Simulation summary

* Sr6Cr9O2S22 (space group R-3): r2SCAN density of states at the Fermi level 0.54 per eV per atom
* CaSn (space group I4/mmm): r2SCAN density of states at the Fermi level 0.34 per eV per atom
* Y₂Au₃In₅ (space group Cmc2₁): r2SCAN density of states at the Fermi level 0.28 per eV per atom
* BaAg₂Al₃ (space group P6/mmm): r2SCAN density of states at the Fermi level 0.32 per eV per atom
* YMgAgIn (space group F-43m): r2SCAN density of states at the Fermi level 0.32 per eV per atom
* CrRh4Pt (space group Pmmm): r2SCAN density of states at the Fermi level 1.16 per eV per atom
* VRhPtZn (space group P4mm): r2SCAN density of states at the Fermi level 0.39 per eV per atom
* TiFeZn (space group I4mm): r2SCAN density of states at the Fermi level 0.68 per eV per atom
* YGaSi (space group P6₃/mmc): r2SCAN density of states at the Fermi level 0.19 per eV per atom
* BaHfBi₂ (space group R-3m): r2SCAN+rVV10 density of states at the Fermi level 0.18 per eV per atom
* Sc₈NiZn₂ (space group C2/m): r2SCAN density of states at the Fermi level 0.65 per eV per atom
* Ir₄SiP (space group P4/mmm): r2SCAN density of states at the Fermi level 0.59 per eV per atom
* YScMgCo (space group P4mm): r2SCAN density of states at the Fermi level 0.31 per eV per atom
* BiMn₂GaS₆ (space group P2₁/m): r2SCAN density of states at the Fermi level 0.30 per eV per atom
* Ti₁₂AlSn₃ (space group Pmmm): r2SCAN density of states at the Fermi level 0.78 per eV per atom
* ZrTi₂Te (space group Cmcm): r2SCAN density of states at the Fermi level 0.70 per eV per atom
* CaRhPd (space group Imma): r2SCAN density of states at the Fermi level 0.58 per eV per atom
* Ca₃TaNb₃N₈ (space group R-3m): r2SCAN density of states at the Fermi level 0.25 per eV per atom
* Ni₂Rh₄Pt₃ (space group C2/m): r2SCAN density of states at the Fermi level 1.15 per eV per atom
* Pr₃Ag₄Sn₄ (space group Immm): r2SCAN density of states at the Fermi level 0.20 per eV per atom
* Y6RhAl2 (space group P-62m): r2SCAN density of states at the Fermi level 0.95 per eV per atom
* Ag₅Au₄Zn (space group P-1): r2SCAN density of states at the Fermi level 0.26 per eV per atom
* Pt₆AgB₃ (space group Cm): r2SCAN density of states at the Fermi level 0.32 per eV per atom
* ZrTiPdAg (space group P4mm): r2SCAN density of states at the Fermi level 0.43 per eV per atom
* HfCrSi (space group P4/nmm): r2SCAN density of states at the Fermi level 0.40 per eV per atom
* Ba₄Pt₂Ag₅ (space group P2/m): r2SCAN density of states at the Fermi level 0.30 per eV per atom
* Ti₂Ag (space group Cmcm): r2SCAN density of states at the Fermi level 0.83 per eV per atom
* ScRhAuZn (space group F-43m): r2SCAN density of states at the Fermi level 0.55 per eV per atom
* BaGe₅ (space group Imma): r2SCAN density of states at the Fermi level 0.23 per eV per atom
* LaAu₂In₃ (space group C2/m): r2SCAN density of states at the Fermi level 0.31 per eV per atom
* ordered Hf₀.₅Ti₁.₅N (space group P-3m1): r2SCAN density of states at the Fermi level 0.89 per eV per atom
* FeRuAlSi (space group F-43m): r2SCAN density of states at the Fermi level 0.59 per eV per atom